gas-phase ion-pair formation e⁻ + AlMe2(CH2Ph) → AlMe(CH2Ph)⁺ (rearranged) + CH3⁻ + e⁻ by r2SCAN-D4//ωB97X-D3(BJ) (remark: not checked against measurements) => 0 K thermochemical limit for the reaction 9.19 eV
4H-SiC in P63mc, no. 186, Mo substituting for C (MoC), 4H, C h-site, q = 0, off-site relaxed Mo, akin to an interstitial plus adjacent vacancy, n_def = 1 × 10^20 cm^-3 by PBEsol (partly with r2SCAN force constants) + T-matrix and Boltzmann transport (remark: the same calculation in r2SCAN missed its lab check; from a small supercell, whose images affect the defect strongly) => average phonon-defect scattering rate at 2 THz due to the mass difference only 0.92 ns⁻¹, average phonon-defect scattering rate at 3 THz due to the mass difference only 6.8 ns⁻¹, average phonon-defect scattering rate at 4 THz due to the mass difference only 42 ns⁻¹, average phonon-defect scattering rate at 6 THz due to the mass difference only 300 ns⁻¹, average phonon-defect scattering rate at 8 THz due to the mass difference only 77 ns⁻¹, average phonon-defect scattering rate at 12 THz due to the mass difference only 77 ns⁻¹
wurtzite-structure AlN, (0001) thin film under 0% biaxial strain by DFT-r2SCAN (remark: not checked against measurements) => open-circuit LA velocity along c, v_L^D 11.20 km/s
amorphous multicomponent oxide with In, Ga and Zn cations in a mole ratio of 10:1:1, H atom (of a hydroxyl; nearest O at 0.974 and 2.40 Å; its O has In at 2.24 Å (which has 5 O), In at 2.29 Å (6 O), In at 2.34 Å (6 O)) at interstitial H (charge +1; as a hydroxyl; nearest metals In at 2.6 Å, In at 2.7 Å, In at 2.8 Å, Ga at 3.0 Å and In at 3.2 Å) by DFT-r2SCAN (remark: such values missed their lab check, which had only other elements; a learned potential made the glass) => NQCC C_Q for ²H 0.279 MHz, asymmetry parameter of the nuclear quadrupole interaction 0.04
N on O's site in amorphous In-Ga-Zn oxide (In:Ga:Zn = 1:1:2), at an O site originally bonded to Zn at 1.94 Å, Zn at 2.00 Å, In at 2.12 Å, Ga at 2.14 Å, Fermi level at the conduction band minimum, against ½N2 and ½O2 by DFT-HSE06 (remark: a learned potential made the glass; not checked against measurements, and a related check on crystals missed; one site in one model) => E_form, charge state +1 6.06 eV, E_form, charge state -1 3.40 eV
gaseous Si(nBu)Cl2⁻, singlet, anion of: butyldichlorosilicon by ωB97X-D3(BJ) => zero-point vibrational energy 3.413 eV
gamma-InSe, B substituting for Se (BSe), Wyckoff 3a site, 3-fold coordinated by In, mean neighbour distance 2.65 Å by DFT-HSE06 => E_ZPL (electron capture, initial charge 0) 0.81 eV, lattice relaxation energy for electron capture by the 0 charge state 0.33 eV, mean phonon energy ħω for electron capture at q = 0 25 meV, lower bound on the electron–phonon coupling strength (Huang–Rhys S) for electron capture at defect charge 0 12.9, classical energy barrier to non-radiative electron capture by the defect in charge state 0 0.18 eV, vertical emission energy for radiative electron capture by the 0 state 0.49 eV
polar orthorhombic (Pca21) HfO2 with Al on 12.5% of the cation sites and compensating vacancies on 3.12% of the O sites, with the dopants clustered on neighbouring sites, stress-free, Hf28Al4O62 cell, uniform polarization reversal with oxygen crossing the cation planes, through Pbcm by HSE06 on r2SCAN+rVV10 geometries => calculated E_gap (at the transition state) 5.27 eV
amorphous HfO2 with 6.7 OH per 100 Å² of surface, reaction O-[C3H9Si]* + HfCp(NMe2)3 → O-Hf(C5H5)(NMe2)2* + [C3H9Si]NMe2 (HfCp(NMe2)3 = (cyclopentadienyl)tris(dimethylamido)hafnium) at a full inhibitor layer of (dimethylamino)trimethylsilane (bound by SiMe3(NMe2) + H* → SiC3H9* + C2H7N; 2.5 per nm²), less one molecule per cell,, 1.19 nm² surface unit cell by r2SCAN+rVV10 (remark: not checked against measurements; one patch of a glass that a learned potential made; other bonds change too) => reaction energy to the adsorbed products, relative to the separated reactants -0.93 eV, reaction energy from the separated reactants to the separated products -0.41 eV
gas-phase ion-pair formation e⁻ + SnCl(NMe2) → SnCl⁺ + NMe2⁻ + e⁻ by r2SCAN-D4//ωB97X-D3(BJ) (remark: not checked against measurements) => 0 K thermochemical limit for the reaction 9.47 eV
an extra Bi atom in amorphous WN, relaxed from the largest voids, mean over sites by DFT-r2SCAN (remark: a learned potential made the glass) => Bi Bader charge at the local minimum 0.32 e, V_B(Bi), relaxed site 22.9 Å3, magnetic moment of Bi at rest 0.0 Bohr magnetons, separation of the bismuth atom from its closest neighbor in the relaxed state 2.71 Å
rutile TiO2 with 1 Sn for Ti in 8 formula units, (110) film at +2% biaxial strain, space group Cm, the ideal rutile cell's axes a ≤ b by r2SCAN+rVV10 (remark: not checked against measurements) => cell length a 4.632 Å, b 4.632 Å, cell parameter along the c axis 3.042 Å, volume per formula unit 32.62 Å3, maximum lattice angle deviation from 90° 1.9 degrees
uncovered (110) face of tungsten, O atom (in ClMoO2; bonded to Mo, and to 2 W of the surface) of the adsorbed product of the step MoO2Cl2 → MoO2Cl* + Cl*, adsorption density 0.88 nm⁻² by r2SCAN ΔSCF on r2SCAN+rVV10 geometries (remark: its lab check passed, but had no case like this; the product may have lower forms) => O 1s core-level binding energy (CLBE, Fermi-level reference, aligned to one measured peak) 530.59 eV
pyridine adsorbed on fluorinated rutile SnO2(110), with 4.7 terminal F and 4.7 bridging F per nm², molecularly adsorbed at 0.78 per nm² by HSE06-D3//r2SCAN+rVV10 (remark: not checked against measurements; depends on the slab's thickness) => E_ad (negative values indicate attraction to the surface) -1.20 eV
cubic AlSb, As substituting for Al (AsAl) by r2SCAN+rVV10 with HSE06 band edges (remark: spin-orbit coupling matters here, and is left out) => (+1/0) donor level above the valence band 0.69 eV, (+1/0) donor level below the conduction band 1.07 eV
the reaction AlH2(N(CH3)2)* → AlH2* + N(CH3)2* on Al/Rh-terminated RhAl(110) by harmonic transition-state theory on RPBE//rev-vdW-DF2 => log10 k_fwd (s⁻¹) at 200 °C -3.5, log10 k_fwd (s⁻¹) at 300 °C -1.0, log10 k_fwd (s⁻¹) at 400 °C 0.8, lg(k_rev/s⁻¹) at 300 °C, site-normalised, unit coverages 10.3, log10 of the reactive sticking probability at 300 °C 0.0
clean (0001) facet of Ru, reaction Ru(chd)(CO)3 → Ru(chd)(CO)2* + CO* (Ru(chd)(CO)3 = tricarbonyl(1,3-cyclohexadiene)ruthenium) at a full inhibitor layer of butanethiol (bound by BuSH → C4H9S* + ½ H2; 5.7 per nm²), less one molecule per cell,, 1.57 nm² surface unit cell by rev-vdW-DF2//r2SCAN+rVV10 (remark: not checked against measurements; other bonds change too; the inhibitors move aside, over an unknown barrier) => reaction energy to the adsorbed products, relative to the separated reactants -0.91 eV
amorphous multicomponent oxide with In, Ga and Zn cations in a mole ratio of 2:1:2, O atom (bonded to 2 In and 2 Zn; 3.14 Å from the defect) at an O vacancy (charge 0; the missing O was bonded to 3 In; nearest metals In at 1.8 Å, In at 1.9 Å, In at 2.5 Å, In at 3.2 Å and Zn at 3.5 Å) by HSE06 on r2SCAN geometries (remark: such values missed their lab check; a learned potential made the glass) => ¹⁷O C_Q -2.15 MHz
Ti(CH3)2Cp adsorbed on Si-terminated C49-TiSi2(021) (axes a < c < b) by r2SCAN+rVV10//rev-vdW-DF2 (remark: the same calculation in rev-vdW-DF2 missed its lab check) => E_f [reference phases: Ti(s), CH4(g), H2(g)] 5.34 eV
Ti-doped antipolar orthorhombic Pbca ZrO2 with 6.25% of the cation sites occupied by Ti, epitaxially strained to the (111) plane of the polar phase at -2% biaxial strain, in its own lowest-energy orientation, single Zr30Ti2O64 SQS by DFT-r2SCAN (remark: not checked against measurements) => minimum pseudocubic lattice parameter 4.995 Å, intermediate-length cell edge in the pseudocubic setting 5.051 Å, largest pseudocubic lattice parameter 5.225 Å
wurtzite AlN with Mg on 16.7% of the cation sites and Ta on 8.33% of the cation sites, (0001) film at 0% biaxial strain, one quasi-random Al36Mg8Ta4N48 cell, single domain by DFT (LDA) (remark: not checked against measurements) => piezoelectric constant e33 2.00 C/m², piezoelectric constant e31 -0.63 C/m², piezoelectric constant e15 -0.32 C/m², effective piezoelectric stress coefficient e31,f of a clamped film -1.51 C/m²
amorphous HfO2 between W(110) electrodes with 6.2 more O per nm², O atom (bonded to 3 W at 2.09 to 2.15 Å and 1 Hf at 2.25 Å; 1.4 Å outside the electrode's outer plane) in a stack by PBEsol ΔSCF on r2SCAN geometries (remark: atoms' shifts narrowly missed their lab check; one small model of the interface; the stack has a lower, rebuilt form; the shift's zero is unsure by a few tenths of an eV) => oxygen 1s binding energy minus its average over the amorphous HfO2 region 3 to 5.5 Å away from the metal 0.17 eV, initial-state O 1s binding-energy shift, referenced to the average in the a-HfO2 at 3–5.5 Å from the metal 0.94 eV, final-state part of the O 1s CLS (vs. a-HfO2 mean, 3–5.5 Å from the metal) -0.77 eV
trigonal LiNbO3, Zn substituting for Nb (ZnNb) by DFT-HSE06 (remark: a charge may not be stable; a further charge may be stable) => lowest stable charge state -3 e
Ir3 cluster on Pt(111), most stable flat-lying geometry by r2SCAN+rVV10 (remark: the program warned about an electronic state) => shortest intracluster Ir–Ir distance 2.39 Å, shortest distance to a surface Pt atom 2.49 Å, Q_Bader of the cluster 0.16 e, net spin magnetization of the cluster by Hirshfeld partitioning 0.9 Bohr magnetons, E_adh, frozen free-cluster reference (positive = bound) 10.19 eV
amorphous SiO2 with 4.1 OH per nm², carrying the product of O-H* + Mo(PhEt)2 → O-Mo(PhEt)(PhEt·H)*, reaction Mo(PhEt)(PhEt·H)* + H2 → MoH(PhEt)(PhEt·H)* + H* (with that H on an atom that held the fragment), 1.45 nm² supercell, gas pressure 10 Pa by transition-state theory on rev-vdW-DF2//r2SCAN+rVV10 (remark: not checked against measurements; a by-product's leaving isn't counted; a lower path may exist; a product has no bond to the surface, and might desorb; a structure isn't fully relaxed; one patch of a glass that a learned potential made; other bonds change too; the precursor's own reaction is doubtful; the product can fall back, so it assumes a further step that takes 1 s; the saddle covers only part of the step; the slab has a lower form) => log10 of the site-normalized net reaction rate in s⁻¹ at 150 °C, with competing channels neglected -11.0, log10 of the site-normalized net reaction rate in s⁻¹ at 250 °C, with competing channels neglected -10.9, log10 of the site-normalized net reaction rate in s⁻¹ at 350 °C, with competing channels neglected -10.9, log10 of the site-normalized net reaction rate in s⁻¹ at 450 °C, with competing channels neglected -10.9
Zr5CSb3 in P63/mcm, no. 193, r2SCAN-relaxed structure by DFT-PBEsol => areal ballistic conductance for transport normal to the (0001) plane 0.406 ×10¹⁵ S/m², areal ballistic conductance for transport normal to the (10-10) plane 0.251 ×10¹⁵ S/m², areal ballistic conductance for transport normal to the (11-20) plane 0.254 ×10¹⁵ S/m², areal ballistic conductance for transport normal to the (10-11) plane 0.358 ×10¹⁵ S/m²
hydroxylated m-ZrO2(-111) with 4.5 bridging OH/nm², band of the symmetric Mo-O stretch of O bonded to Mo and Zr (mixed with the skeletal bend at Zr bonded to seven O; one mode per cell) at the reacting site after the step O-H* + MoO2Cl2 → O-MoO2Cl* + HCl, 1.3 nm² supercell by DFT-PBEsol (remark: not checked against measurements; the product may have lower forms; rough, from few k-points) => IR band intensity per simulation cell (sum over both field directions parallel to the surface) 180 km/mol
diamond-structure Ge (Fd-3m) in which N replaces 1.85% of the atoms (N_N = 8.1×10²⁰ cm⁻³), ordered doping, neutral -43m-symmetry centers, lattice parameters constrained to those of the undoped r2SCAN crystal by DFT-r2SCAN (remark: not checked against measurements) => average distance from N to its nearest neighbors 2.164 Å, distance of N from the ideal lattice position 0.00 Å, mean NN distance d_NN of the replaced atom (undoped host) 2.458 Å
gas-phase dissociative electron attachment e⁻ + Rh(chd) → Rh⁻ + chd, chd: 1,3-cyclohexadiene by CCSD(T)//ωB97X-D3(BJ) (remark: not checked against measurements; some of this molecule's thresholds have a large triples correction; an atom's spin-orbit lowering may be too small) => 0 K thermochemical limit for the reaction 0.99 eV
B-Nb2O5, Cu interstitial (Cu_i) by r2SCAN with HSE06 band edges (remark: a lower state may be missing; less sure for a partly filled d or f shell; an unsure finite-size correction; the carriers may be the host's own; a charge may not be stable; the host's gap is unsure) => (+5/+4) transition level above the valence band 0.36 eV, (+5/+4) transition level below the conduction band 3.70 eV
amorphous InZnO_x (In/Zn = 1/1), O atom (neighbours Zn at 1.98 Å (which has 4 O), Zn at 2.02 Å (4 O), Zn at 2.13 Å (4 O), In at 2.15 Å (6 O); 2.47 Å from the defect) at interstitial H (charge 0; as H on metal; nearest metals Zn at 1.7 Å, In at 2.1 Å, Zn at 2.4 Å, Zn at 2.9 Å and In at 3.0 Å) by DFT-r2SCAN (remark: a learned potential made the glass; the structure isn't a minimum in HSE06; this form is never the stable one in HSE06) => contact hyperfine parameter for O-17 -26.3 MHz, ¹⁷O HFC tensor principal value of least magnitude -6.8 MHz, intermediate-magnitude principal value of the ¹⁷O hyperfine tensor -6.9 MHz, largest-magnitude principal value of the ¹⁷O hyperfine tensor -65.3 MHz
aqueous cleavage of the Si-N bond of Si(NHSiH3)3-NH2 (a cluster model of silicon nitride) by water (helped by NH4⁺), 1 M etchant, 3 more waters treated explicitly, associative channel by ωB97M-V/C-PCM//B3LYP-D4 (remark: this method missed its lab check; the vibrations don't confirm a saddle) => Gibbs free energy difference ΔG at 25 °C of transition state 1 (Si-O formation accompanied by H transfer) with respect to the sum of the isolated reactants 63.3 kJ/mol